## gaseous Cu(CNMe), name: (methyl isocyanide)copper
ωB97M-V//ωB97X-D3(BJ) results
contribution of copper 4s atomic orbitals to the molecular orbital that loses an electron on vertical ionization: 73 %
contribution of carbon 2s atomic orbitals to the molecular orbital that loses an electron on vertical ionization: 9 %
weight of the vertical-ionisation hole orbital outside the span of the occupied free-atom shells: 15 %
RMS radius of the orbital vacated by vertical ionization: 1.8 angstrom